* a Ge dangling bond (backed by three Ge) with added F near the interface of nitrided GeO2 on Ge(001), 0.9 Å into the Ge from interface 1: r2SCAN meta-GGA (remark: one site in one model; shallow levels aren't counted; a lower structure may be missing) q for all EF within the Ge band gap 0.00 e